Simulation summary

- orthorhombic CrVNb2 in Cmmm: r2SCAN V/N 15.2 A^3/atom
- orthorhombic Rh2PbSnBa2Ge4 in Amm2: HSE06 V/N 23.1 A^3/atom
- monoclinic Pd2IrCo3Y8 in Pm: r2SCAN V/N 22.0 A^3/atom
- orthorhombic Ni2LaPN in Cmcm: PBEsol V/N 13.4 A^3/atom
- InGeS3 in C2/m: r2SCAN+D3(BJ)-ATM V/N 22.8 A^3/atom
- monoclinic NiCu3AgCa in Cm: SevenNet-0 (machine-learned potential) V/N 15.0 A^3/atom
- monoclinic Zn4Hg8Se6TeS5 in Cm: PET-MAD-S 1.6 (machine-learned potential) V/N 26.3 A^3/atom
- Mo3S4Te2 in Cm: rVV10 V/N 21.0 A^3/atom
- BaNiSi2 in P21/m: PBEsol V/N 19.6 A^3/atom
- trigonal FeNaCs2H6 in P-3m1: PET-OMat-S (machine-learned potential) V/N 19.2 A^3/atom
- orthorhombic ordered GaP0.5As0.5 in Pmc21: BEEF-vdW V/N 22.5 A^3/atom
- tetragonal Ga2AgAsTe2 in I-4m2: PBEsol (remark: doubtful: it relaxed to a cell whose proportions differ from the given one's by over 8%) V/N 27.5 A^3/atom
- monoclinic SnSrS2 in Cm: HSE06 V/N 26.8 A^3/atom
- Ti2TaCu6 in P6/mmm: PBEsol V/N 13.0 A^3/atom
- monoclinic BiAlCdTe in Cm: HISS V/N 33.0 A^3/atom
- rhombohedral YLaPS in R3m: PBEsol V/N 23.3 A^3/atom
- Pd2NiAu in R-3m: PBEsol V/N 14.3 A^3/atom
- monoclinic Au2Ca3Sr4 in C2/m: r2SCAN V/N 39.9 A^3/atom
- tetragonal AlPtY2 in P4/mmm: PBEsol V/N 21.6 A^3/atom
- Pt2Ni3Cu in P4/mmm: EAM (force field) V/N 12.1 A^3/atom
- triclinic Ni5Rh6 in P-1: r2SCAN (remark: doubtful) V/N 12.5 A^3/atom
- cubic RuPdFe2Nb12 in Fm-3: OFR2 V/N 16.4 A^3/atom
- Nb4Ru5Co in C2/m: r2SCAN V/N 15.0 A^3/atom
- rhombohedral Sn2SrBaF12 in R-3m: PET-MAD-S 1.6 (machine-learned potential) V/N 14.4 A^3/atom
- hexagonal Al3CuY3Ge2 in P-62m: PBEsol V/N 19.2 A^3/atom
- monoclinic CuSr2P2O8 in C2/m: SevenNet-l3i5 (machine-learned potential) (remark: not the ground state) V/N 14.8 A^3/atom
- orthorhombic BiGd2O2 in Fmmm: PET-OMat-S (machine-learned potential) V/N 21.4 A^3/atom
- Hf3ZrW4Ag4 in I4mm: PET-OMat-S (machine-learned potential) V/N 18.2 A^3/atom
- tetragonal Ga2Co3Fe in P4/mmm: r2SCAN (remark: doubtful) V/N 11.6 A^3/atom
- Y2Ta2C3 in C2/m: SevenNet-0 (machine-learned potential) V/N 15.9 A^3/atom
- triclinic Al2NP in P1: PET-MAD-S 1.6 (machine-learned potential) V/N 14.7 A^3/atom
- monoclinic Al18Ni3TiTa2 in C2: SevenNet-l3i5 (machine-learned potential) (remark: doubtful: it relaxed to a cell whose proportions differ from the given one's by over 8%) V/N 15.3 A^3/atom